We ran SevenNet-0+D3(BJ) (machine-learned potential) on a neutral missing fluorine atom in trigonal lithium hexafluorohafnate (P-31m) (27-atom supercell, referenced to the pure elements) and found that its defect formation energy is 6.24 eV.

We ran mBEEF on neutral interstitial hydrogen in cubic Cs₂SiH₆ (Fm-3m) (36-atom supercell, referenced to the pure elements) (remark: doubtful: it includes the strain energy of another functional's geometry) and found that its defect formation energy is 1.34 eV.

We ran PET-OMat-S (machine-learned potential) on a neutral missing cobalt atom in tetragonal CoNb₄As (P4/mcc) (24-atom supercell, referenced to the pure elements) and found that its defect formation energy is 2.36 eV.

When a neutral Ta vacancy (site 2 of 2) in Hf3Ta2S3Se7 (P3m1) (45-atom cell, from the pure elements) is calculated with rVV10 (remark: doubtful), the defect formation energy is 2.86 eV.

We ran DFT-LDA on a neutral missing gallium atom (next to 4 P) in monoclinic Al₃Ga₃P₄As₂ (Pm) (24-atom supercell, referenced to the pure elements) (remark: doubtful: it includes the strain energy of another functional's geometry) and found that its defect formation energy is 4.39 eV.

When a neutral oxygen interstitial in tetragonal LiRbTe (P4/nmm) (48-atom supercell, referenced to the pure elements) is calculated with r2SCAN meta-GGA, the defect formation energy is -1.16 eV.

We ran r2SCAN meta-GGA on neutral interstitial potassium in trigonal CdKSbCl₆ (P312) (27-atom supercell, referenced to the pure elements) (remark: doubtful: two programs disagree under PBEsol) and found that its defect formation energy is -1.06 eV.

We ran r2SCAN meta-GGA on a neutral missing tin atom (site 2 of 3) in trigonal Sn₆InCu₃Au₂ (P-3m1) (36-atom supercell, referenced to the pure elements) (remark: doubtful) and found that its defect formation energy is 1.01 eV.